In2GaP2Sb (I-4m2, tetragonal), at 2 GPa; HSE06 hybrid DFT; calculated band gap: 0.9 eV
AgMg2GaSe4 (I-42m); HSE06 hybrid DFT; calculated band gap: 2.5 eV
InAlSb2 (P-4m2); DD-RSH-CAM; calculated band gap: 0.9 eV
In3AlP3Sb (Pmm2, orthorhombic), +2% biaxial strain in the (100) plane; HSE06 hybrid DFT; calculated band gap: 0.9 eV
FeIr3 (P4/mmm, tetragonal); BLYP; calculated band gap: 0.0 eV
La3CoSn (Pm-3m, cubic), +0.8% biaxial strain in the (111) plane; HISS+SOC; calculated band gap: 0.0 eV
alpha-SnS (Pnma, orthorhombic); mBEEF; calculated band gap: 1.2 eV; vs experiment: band gap = 1.08 eV (orthorhombic, single crystal, 300 K, indirect, optical absorption)
Pb6CdSe7 (I4/mmm, tetragonal); mBEEF; calculated band gap: 0.9 eV